We ran PBEsol ΔSCF on HSE06 geometries on an O atom (bonded to 2 Ga at 1.83 to 2.12 Å and 2 Zn at 2.00 to 2.03 Å; 1.8 Å from the defect's centre; 3.8 Å into the amorphous InGaZnO4 from the interface) at an O vacancy (charge +2; 3.9 Å into the amorphous InGaZnO4 from the interface) in a stack of bilayer of a-Al$_{2}$O$_{3}$ on top of a-InGaZnO$_{4}$ (remark: atoms' shifts narrowly missed their lab check; one small model of the interface; includes a wider rearrangement of the stack; an unsure alignment) and found that its defect-induced shift in the O 1s binding energy of the same atom is 0.33 eV, its O 1s ΔBE, initial-state part (with defect minus without, same atom) is 0.37 eV and its core-hole screening contribution to the O 1s shift with respect to the same atom in the absence of the defect is -0.04 eV.
We ran r2SCAN ΔSCF on r2SCAN+rVV10 geometries on an O atom (in Cl3HMoO; bonded to H and Mo, and to Hf of the surface) of the adsorbed product of the step O-MoCl4* + H2O → O-MoCl3(OH)* + HCl (earlier: MoCl5 binds at O-H and loses Cl as HCl) on hydroxylated monoclinic HfO$_{2}$ ($\bar{1}$11) facet with 2.3 terminal OH and 2.3 μ-OH groups per nm² (coverage 0.76 per nm²) (remark: not checked against measurements; the product may have lower forms) and found that its XPS chemical shift of O 1s vs. O bonded to 2 H in H$_{2}$O(g) is -3.05 eV, its initial-state term of ΔE$_{B}$(O 1s) relative to O attached to 2 H in H$_{2}$O gas is 0.36 eV and its final-state relaxation contribution to the O 1s chemical shift from oxygen bonded to 2 hydrogen atoms in the free H$_{2}$O molecule is -3.41 eV.
We ran LAK ΔSCF on r2SCAN geometries on an O atom (neighbours Ga at 1.93 Å (which has 5 O), Ga at 1.96 Å (4 O), In at 2.10 Å (6 O), In at 2.28 Å (6 O); 3.58 Å from the defect) at an O vacancy (charge +2; the missing O was bonded to 3 Ga; nearest metals Ga at 1.6 Å, Ga at 2.4 Å, Ga at 3.1 Å, In at 3.3 Å and Ga at 3.6 Å) in amorphous In-Ga-O with In:Ga = 1:5 (remark: not checked against measurements; a learned potential made the glass; includes a lasting rearrangement of the glass; without the cell's charged background, about 0.2 eV higher per unit of positive charge) and found that its ΔBE(O 1s) relative to the O mean in the defect-free film is 0.18 eV.
When Ti on In's site next to a vacancy of In in bixbyite In2O3 (Ia-3) (charge -2, on the In site with 6 O at 2.18 Å and the In site with 6 O at 2.13 to 2.23 Å, atom: O with 1 Ti at 1.93 Å and 2 In at 2.09 to 2.12 Å, 1.9 Å from the defect) is calculated with HSE06 ΔSCF on r2SCAN geometries (remark: such values missed their lab check), the ΔE$_{B}$(O 1s) relative to the perfect crystal is -1.07 eV.
When an O atom (neighbours In at 2.09 Å (which has 5 O), In at 2.09 Å (5 O), Zn at 2.17 Å (5 O), In at 2.39 Å (7 O)) in amorphous In-Ga-Zn-O (In:Ga:Zn = 3:2:1) (defect-free, quenched sample 6) is calculated with HSE06 ΔSCF on r2SCAN geometries (remark: not checked against measurements; a learned potential made the glass), the ΔBE(O 1s) relative to the O mean in the defect-free film is 0.15 eV.
When an O atom (neighbours Ga at 1.88 Å (which has 4 O), In at 2.18 Å (5 O), In at 2.19 Å (6 O), In at 2.22 Å (5 O); 3.11 Å from the defect) at interstitial H (charge -1; as H on metal; nearest metals In at 1.9 Å, In at 2.3 Å, Ga at 3.0 Å, Ga at 3.1 Å and In at 3.2 Å) in amorphous In-Ga-O with In:Ga = 2:1 is calculated with LAK ΔSCF on r2SCAN geometries (remark: not checked against measurements; a learned potential made the glass; usually not the lowest form at this charge; without the cell's charged background, about 0.2 eV higher per unit of positive charge), the ΔBE(O 1s) relative to the O mean in the defect-free film is 0.47 eV.
We ran PBEsol ΔSCF on r2SCAN geometries on a Tc-on-Mg substitution (Tc$_{\mathrm{Mg}}$) in magnesia (charge -1, atom: O with 5 Mg at 1.98 to 2.08 Å and 1 Tc at 2.25 Å, 2.2 Å from the defect) (remark: such values missed their lab check) and found that its ΔE$_{B}$(O 1s) relative to the perfect crystal is -0.57 eV.
When an O atom (bonded to 3 Al at 1.82 to 2.15 Å; 4.8 Å from the defect's centre; 6.5 Å into the amorphous Al2O3 from the interface) at an O vacancy (charge 0; 3.8 Å into the amorphous Al2O3 from the interface) in a stack of Al$_{2}$O$_{3}$/Si(001) interface is calculated with HSE06 ΔSCF (remark: atoms' shifts narrowly missed their lab check; one small model of the interface; includes a wider rearrangement of the stack; not converged with the cell's size), the oxygen 1s binding energy minus its average over the interior of the amorphous Al$_{2}$O$_{3}$ lacking the defect is 0.52 eV.
When an O atom (neighbours In at 2.07 Å (which has 5 O), In at 2.12 Å (5 O), In at 2.18 Å (6 O), In at 2.22 Å (6 O)) in amorphous In-Ga-Zn-O (In:Ga:Zn = 10:1:1) (defect-free, quenched sample 6) is calculated with HSE06 ΔSCF on r2SCAN geometries (remark: not checked against measurements; a learned potential made the glass), the ΔBE(O 1s) relative to the O mean in the defect-free film is 0.14 eV.
When an O atom (bonded to 3 Al at 1.78 to 1.94 Å; 2.2 Å from the defect's centre; 5.3 Å into the amorphous Al2O3 from the other interface) at an O vacancy (charge +2; 5.2 Å into the amorphous Al2O3 from the interface) in a stack of amorphous Al2O3 on amorphous In3GaZn2O8 is calculated with PBEsol ΔSCF on HSE06 geometries (remark: atoms' shifts narrowly missed their lab check; one small model of the interface; includes a wider rearrangement of the stack), the defect-induced shift in the O 1s binding energy of the same atom is 1.01 eV, the O 1s ΔBE, initial-state part (with defect minus without, same atom) is 1.09 eV and the core-hole screening contribution to the O 1s shift with respect to the same atom in the absence of the defect is -0.08 eV.
When an O atom (bonded to 1 Si at 1.59 Å and 1 Ga at 1.81 Å with an angle of 125°; 4.3 Å from the defect's centre; 1.0 Å into the amorphous SiO2 from the interface at the Ga face (0001) of GaN) at an N vacancy with added O (charge -1; 1.4 Å into the GaN from the interface at the Ga face (0001) of GaN) in a stack of SiO2 on the polar faces of GaN is calculated with r2SCAN ΔSCF on HSE06 geometries (remark: atoms' shifts narrowly missed their lab check; one small model of the interface), the oxygen 1s binding energy minus its average over the interior of the amorphous SiO$_{2}$ lacking the defect is -2.13 eV.
We ran HSE06 ΔSCF on r2SCAN geometries on an O atom (of a hydroxyl; neighbours In at 2.14 Å (which has 5 O), In at 2.30 Å (5 O), In at 2.34 Å (5 O); H at 0.991 Å; 0.99 Å from the defect) at an O vacancy holding two H (charge +2; as one H on metal and a hydroxyl; the missing O was bonded to 4 In; nearest metals In at 2.1 Å, In at 2.3 Å, In at 2.5 Å, In at 2.6 Å and Ga at 3.3 Å) in amorphous In-Ga-Zn oxide (In:Ga:Zn = 4:1:1) (remark: a learned potential made the glass; without the cell's charged background, about 0.2 eV higher per unit of positive charge) and found that its ΔBE(O 1s) relative to the O mean in the defect-free film is 1.79 eV.
We ran LAK ΔSCF on r2SCAN geometries on an O atom (of a hydroxyl; neighbours Ga at 1.86 Å (which has 4 O), Ga at 1.97 Å (5 O); H at 0.968 Å; 0.97 Å from the defect) at interstitial H (charge -1; as a hydroxyl; nearest metals Ga at 2.4 Å, Ga at 2.4 Å, Ga at 2.9 Å, Ga at 3.3 Å and Ga at 3.4 Å) in amorphous-phase Ga$_{2}$O$_{3}$ (remark: a learned potential made the glass; metals trap two of the electrons; includes a lasting rearrangement of the glass; without the cell's charged background, about 0.2 eV higher per unit of positive charge) and found that its ΔBE(O 1s) relative to the O mean in the defect-free film is 1.92 eV.
We ran PBEsol ΔSCF on HSE06 geometries on an O atom (bonded to 3 Hf at 2.06 to 2.12 Å; 3.6 Å from the defect's centre; 2.0 Å into the amorphous HfO2 from the interface) at an O vacancy with added H (charge +1; at the interface) in a stack of bilayer of a-HfO$_{2}$ on top of a-SiO$_{2}$ (remark: atoms' shifts narrowly missed their lab check; one small model of the interface) and found that its oxygen 1s binding energy minus its average over the interior of the amorphous HfO$_{2}$ lacking the defect is 0.36 eV, its O 1s binding energy shift due to initial-state effects, relative to the line averaged over the interior of the amorphous HfO$_{2}$ before the defect is introduced is 0.31 eV and its total minus initial-state O 1s BE shift, both measured from the mean line inside the amorphous HfO$_{2}$ with the defect absent is 0.05 eV.
We ran HSE06 ΔSCF on r2SCAN geometries on an Au-on-Zr substitution (Au$_{\mathrm{Zr}}$) in monoclinic zirconium dioxide (charge -1, atom: O with 1 Au at 1.96 Å and 2 Zr at 2.05 to 2.22 Å, 2.0 Å from the defect) (remark: such values missed their lab check) and found that its ΔE$_{B}$(O 1s) relative to the same site in the perfect lattice is 0.20 eV and its O 1s BE shift referenced to the mean over O sites in the pristine host is -0.05 eV.
We ran LAK ΔSCF on r2SCAN geometries on an O atom (neighbours Ga at 1.84 Å (which has 4 O), Ga at 1.87 Å (4 O), Ga at 1.88 Å (5 O); 1.93 Å from the defect) at an O vacancy (charge +2; the missing O was bonded to 3 Ga; nearest metals Ga at 2.0 Å, Ga at 2.1 Å, Ga at 2.7 Å, Ga at 2.9 Å and Ga at 3.3 Å) in amorphous Ga-Zn oxide (Ga:Zn = 5:1) (remark: not checked against measurements; a learned potential made the glass; includes a lasting rearrangement of the glass; without the cell's charged background, about 0.2 eV higher per unit of positive charge) and found that its ΔBE(O 1s) relative to the O mean in the defect-free film is 0.63 eV.
When an O atom (bonded to 1 Si at 1.67 Å and 2 Hf at 2.11 to 2.30 Å; 5.2 Å from the defect's centre; 3.2 Å into the amorphous HfSiO4 from the interface) at an O vacancy (charge +2; 2.8 Å into the amorphous HfSiO4 from the interface) in a stack of HfSiO$_{4}$/Si(001) interface is calculated with r2SCAN ΔSCF on HSE06 geometries (remark: atoms' shifts narrowly missed their lab check; one small model of the interface; a final state kept from drawing electrons into an empty level), the defect-induced shift in the O 1s binding energy of the same atom is 1.66 eV.
When an O atom (bonded to C and Ru, and to Ru of the surface; O-C 1.29 Å, O-Ru 2.12 Å, O-surface Ru 2.30 Å; one of 2 alike) of intact adsorbed Ru(acac)3 on clean Ru(0001) (coverage 0.63 per nm²) is calculated with r2SCAN ΔSCF on r2SCAN+rVV10 geometries (remark: not checked against measurements; partly dissociated, with a bond stretched by over 18%), the work-function-corrected O 1s binding energy shift vs. O with 2 bonded H neighbours in H$_{2}$O vapour (Φ of the adsorbate-free surface added) is -2.90 eV, the oxygen 1s chemical shift (initial-state part, relative to oxygen bonded to 2 H in H$_{2}$O vapour, after adding the work function of the surface without adsorbates) is 2.22 eV and the final-state (FS) term of the O 1s CLS (ref. O bound to 2 H in H$_{2}$O gas, adsorbate-free surface WF added) is -5.12 eV.
We ran LAK ΔSCF on r2SCAN geometries on an O atom (neighbours Ga at 1.90 Å (which has 4 O), Ga at 2.02 Å (5 O), Zn at 2.06 Å (4 O), Zn at 2.12 Å (4 O); 3.36 Å from the defect) at an O vacancy (charge +2; the missing O was bonded to 1 Ga and 2 Zn; nearest metals Zn at 1.8 Å, Zn at 1.8 Å, Ga at 2.9 Å, Zn at 3.1 Å and Zn at 3.5 Å) in amorphous Ga-Zn-O with Ga:Zn = 1:5 (remark: not checked against measurements; a learned potential made the glass; without the cell's charged background, about 0.2 eV higher per unit of positive charge) and found that its ΔBE(O 1s) relative to the O mean in the defect-free film is 0.55 eV.
We ran HSE06 ΔSCF on r2SCAN geometries on an O atom (neighbours Ga at 1.84 Å (which has 4 O), Ga at 1.97 Å (5 O), Zn at 2.03 Å (5 O), In at 2.64 Å (5 O); 2.25 Å from the defect) at an O vacancy (charge +2; the missing O was bonded to 1 In and 2 Ga; nearest metals Ga at 2.0 Å, In at 2.6 Å, Zn at 2.8 Å, Ga at 2.8 Å and Ga at 3.2 Å) in low-density non-crystalline InGaZnO$_{4}$ (mass density 5.24 g/cm³) (remark: not checked against measurements; a learned potential made the glass; includes a lasting rearrangement of the glass; without the cell's charged background, about 0.2 eV higher per unit of positive charge) and found that its ΔBE(O 1s) relative to the O mean in the defect-free film is -0.17 eV.
When an O atom (neighbours Zn at 1.98 Å (which has 4 O), In at 2.12 Å (5 O), In at 2.21 Å (4 O); 3.75 Å from the defect) at an O vacancy holding one H (charge -1; as H on metal; the missing O was bonded to 3 In and 1 Zn; nearest metals In at 2.2 Å, In at 2.2 Å, Zn at 2.3 Å, In at 2.3 Å and In at 3.1 Å) in amorphous In-Zn-O with In:Zn = 1:2 is calculated with HSE06 ΔSCF on r2SCAN geometries (remark: not checked against measurements; a learned potential made the glass; it may ionize in a larger cell; metals trap two of the electrons, and in HSE06 such forms are almost never as stable as charge +1; without the cell's charged background, about 0.2 eV higher per unit of positive charge), the ΔBE(O 1s) relative to the O mean in the defect-free film is -1.10 eV.
We ran HSE06 ΔSCF on an O atom (bonded to 3 Hf at 1.95 to 2.24 Å; 5.6 Å into the amorphous HfO2 from the interface) in a stack of amorphous HfO2 on amorphous InGaZn4O7 (remark: atoms' shifts narrowly missed their lab check; one small model of the interface) and found that its ΔE$_{B}$(O 1s) referenced to the average line position inside the a-HfO$_{2}$ layer is 0.34 eV.
We ran HSE06 ΔSCF on r2SCAN geometries on an O atom (neighbours In at 2.11 Å (which has 5 O), In at 2.13 Å (6 O), In at 2.24 Å (5 O), In at 2.45 Å (7 O); 2.63 Å from the defect) at interstitial H (charge -1; as H on metal; nearest metals Zn at 1.6 Å, In at 2.0 Å, In at 2.7 Å, Ga at 3.1 Å and In at 3.4 Å) in amorphous In-Ga-Zn oxide (In:Ga:Zn = 3:1:1) (remark: not checked against measurements; a learned potential made the glass; usually not the lowest form at this charge; without the cell's charged background, about 0.2 eV higher per unit of positive charge) and found that its ΔBE(O 1s) relative to the O mean in the defect-free film is -0.40 eV.